First-principles data

r²SCAN+rVV10 shifted to the HSE06 gap run on Sn₃Bi₂S₈ in C2/m finished: long-wavelength index of refraction = 3.21, clamped-ion dielectric permittivity ε(∞) = 10.3, index of refraction at 589 nm = 3.50, long-wavelength birefringence = 0.598, birefringence at 589 nm = 0.502, direct optical absorption onset E_onset at 1 μm⁻¹ = 1.06 eV
r²SCAN shifted to the HSE06 gap run on Be₂CdK₂S₄ in C2/m finished: long-wavelength index of refraction = 2.10, clamped-ion dielectric permittivity ε(∞) = 4.43, index of refraction at 589 nm = 2.18, long-wavelength birefringence = 0.092, birefringence at 589 nm = 0.109, Abbe no. = 22
r²SCAN shifted to the HSE06 gap run on K₂HgS₂O₈ in R3̄m finished: long-wavelength index of refraction = 1.72, clamped-ion dielectric permittivity ε(∞) = 2.95, index of refraction at 589 nm = 1.74, long-wavelength birefringence = 0.003, birefringence at 589 nm = 0.000, Abbe no. = 39
r²SCAN+rVV10 shifted to the HSE06 gap run on gadolinium sesquitelluride (Gd₂Te₃) in Pnma finished: long-wavelength index of refraction = 3.36, clamped-ion dielectric permittivity ε(∞) = 11.3, index of refraction at 589 nm = 3.69, long-wavelength birefringence = 0.087, birefringence at 589 nm = 0.257, direct optical absorption onset E_onset at 1 μm⁻¹ = 1.09 eV
r²SCAN shifted to the HSE06 gap run on LiPTeO₅ in P1̄ finished: long-wavelength index of refraction = 1.84, clamped-ion dielectric permittivity ε(∞) = 3.38, index of refraction at 589 nm = 1.87, long-wavelength birefringence = 0.147, birefringence at 589 nm = 0.164, Abbe no. = 35
r²SCAN shifted to the HSE06 gap run on NbTlLiF₆ in P3̄1c finished: long-wavelength index of refraction = 1.56, clamped-ion dielectric permittivity ε(∞) = 2.44, index of refraction at 589 nm = 1.58, long-wavelength birefringence = 0.006, birefringence at 589 nm = 0.008, direct optical absorption onset E_onset at 1 μm⁻¹ = 6.24 eV
r²SCAN+rVV10 shifted to the HSE06 gap run on PmTl₂P₂S₇ in C2/m finished: long-wavelength index of refraction = 2.42, clamped-ion dielectric permittivity ε(∞) = 5.85, index of refraction at 589 nm = 2.54, long-wavelength birefringence = 0.124, birefringence at 589 nm = 0.141, Abbe no. = 15
r²SCAN+rVV10 shifted to the HSE06 gap run on ZrAuKTe₃ in P2₁/m finished: long-wavelength index of refraction = 3.27, clamped-ion dielectric permittivity ε(∞) = 10.7, index of refraction at 589 nm = 3.62, long-wavelength birefringence = 0.562, birefringence at 589 nm = 0.836, direct optical absorption onset E_onset at 1 μm⁻¹ = 0.86 eV
r²SCAN+rVV10 shifted to the HSE06 gap run on C8H20N4P2S2 in P21/c finished: long-wavelength index of refraction = 1.77, clamped-ion dielectric permittivity ε(∞) = 3.14, index of refraction at 589 nm = 1.83, long-wavelength birefringence = 0.250, birefringence at 589 nm = 0.322, Abbe no. = 16
r²SCAN shifted to the HSE06 gap run on LaCdPO in R-3m finished: long-wavelength index of refraction = 2.75, clamped-ion dielectric permittivity ε(∞) = 7.59, index of refraction at 589 nm = 3.03, long-wavelength birefringence = 0.085, birefringence at 589 nm = 0.117, direct optical absorption onset E_onset at 1 μm⁻¹ = 2.68 eV
r²SCAN+rVV10 shifted to the HSE06 gap run on V₂IrS₆ in P1̄ finished: long-wavelength index of refraction = 3.60, clamped-ion dielectric permittivity ε(∞) = 13.0, index of refraction at 589 nm = 4.00, long-wavelength birefringence = 0.917, birefringence at 589 nm = 1.174, direct optical absorption onset E_onset at 1 μm⁻¹ = 1.33 eV
r²SCAN+rVV10 shifted to the HSE06 gap run on C₁₂H₁₆OSe₂ in P1̄ finished: long-wavelength index of refraction = 1.83, clamped-ion dielectric permittivity ε(∞) = 3.36, index of refraction at 589 nm = 1.88, long-wavelength birefringence = 0.225, birefringence at 589 nm = 0.257, Abbe no. = 25
r²SCAN shifted to the HSE06 gap run on CaPbTeO6 in P312 finished: long-wavelength index of refraction = 1.92, clamped-ion dielectric permittivity ε(∞) = 3.71, index of refraction at 589 nm = 1.97, long-wavelength birefringence = 0.102, birefringence at 589 nm = 0.108, Abbe no. = 26
r²SCAN shifted to the HSE06 gap run on SnHfSr₂O₆ in P2₁/c finished: long-wavelength index of refraction = 1.92, clamped-ion dielectric permittivity ε(∞) = 3.70, index of refraction at 589 nm = 1.95, long-wavelength birefringence = 0.009, birefringence at 589 nm = 0.009, Abbe no. = 46
r²SCAN+rVV10 shifted to the HSE06 gap run on CaBi2Se4 in Cmcm finished: long-wavelength index of refraction = 3.63, clamped-ion dielectric permittivity ε(∞) = 13.2, index of refraction at 589 nm = 5.00, long-wavelength birefringence = 0.275, birefringence at 589 nm = 1.110, direct optical absorption onset E_onset at 1 μm⁻¹ = 1.55 eV
r²SCAN shifted to the HSE06 gap run on KYSe₂O₈ in C2/m finished: long-wavelength index of refraction = 1.61, clamped-ion dielectric permittivity ε(∞) = 2.60, index of refraction at 589 nm = 1.63, long-wavelength birefringence = 0.032, birefringence at 589 nm = 0.033, Abbe no. = 55